Computed values

Task: estimate the TASK result for the amorphous Al₂O₃/bixbyite In₂O₃(001) interface with one nearby In atom replaced by Ge (distance to interface 1: 3.7 Å, bixbyite In₂O₃ side) (remark: one site in one model; shallow levels aren't counted).
Answer: stable charge state across the band gap of bixbyite In₂O₃ 1 e